First-principles data

1. Sr2YLuAg2Se6 [Cm]: r2SCAN-L (remark: doubtful: it includes the strain energy of another functional's geometry) formation energy per atom -1.63 eV per atom
2. NbGaO4 [Pnc2]: GGA-PBEsol formation energy per atom -2.37 eV per atom
3. MgPtSi [F-43m]: PBEsol+SOC formation energy per atom -0.58 eV per atom
4. In4AlPAs4 [Imm2]: HSE formation energy per atom -0.40 eV per atom
5. Ga2SiTe [I-42d]: GGA-PBEsol formation energy per atom -0.11 eV per atom
6. CsLiMgS2 [I-4m2]: TM formation energy per atom -1.48 eV per atom
7. GaPtZrLi [F-43m]: PET-OMat-S (machine-learned potential) formation energy per atom -0.84 eV per atom
8. Al3PBi2 [P3m1]: LAK formation energy per atom -0.04 eV per atom
9. Ti4C2PSe [P-6m2]: LDA (remark: doubtful: it includes the strain energy of another functional's geometry) formation energy per atom -1.16 eV per atom
10. Sr2LaRuO6 [R-3]: GAM (remark: not the ground state) formation energy per atom -2.04 eV per atom
11. Ga2ScY [Amm2]: r²SCAN formation energy per atom -0.72 eV per atom
12. Zr3Nb3C4 [C2]: GGA-PBEsol formation energy per atom -0.64 eV per atom
13. PtCuBa2Ge6 [Amm2]: r²SCAN formation energy per atom -0.52 eV per atom
14. Al5P4As [I-4m2]: SCAN (remark: doubtful: it includes the strain energy of another functional's geometry) formation energy per atom -0.72 eV per atom
15. Al7P2Sb5 [R3m]: r²SCAN formation energy per atom -0.33 eV per atom
16. ZrWTa2C4 [Cmmm]: HSE (remark: doubtful: it includes the strain energy of another functional's geometry) formation energy per atom -0.62 eV per atom
17. Pb5HgSe4Te2 [P-6m2]: HSE formation energy per atom -0.36 eV per atom
18. W3VSe4Te4 [Pmm2]: LDA (remark: doubtful: it includes the strain energy of another functional's geometry) formation energy per atom -0.29 eV per atom
19. In4CdMgO8 [F-43m]: PBEsol+D3(BJ) formation energy per atom -1.78 eV per atom
20. SnSe [P3m1]: RPA@r2SCAN formation energy per atom -0.38 eV per atom; vs lab value: SnSe (Pnma): formation enthalpy = -21.5 kcal/mol (298 K)
21. Y2Ru4Ge2AsP [Amm2]: HSE formation energy per atom -1.01 eV per atom
22. Zn3HgSeTe3 [R3m]: HSE formation energy per atom -0.55 eV per atom
23. TaBiBa2O6 [R-3]: optB88-vdW formation energy per atom -2.94 eV per atom
24. Al3In4NP6 [R3m]: GGA-PBEsol formation energy per atom -0.22 eV per atom